Calculated properties

When a neutral Se vacancy (site 1 of 2) in MgCd5Se2Te4 [P3m1] (36-atom cell) is calculated with rev-vdW-DF2, the computed largest eigenvalue gap in the neighborhood of the Fermi level is 0.528 eV and the computed energy gap between occupied and unoccupied states is 0.528 eV.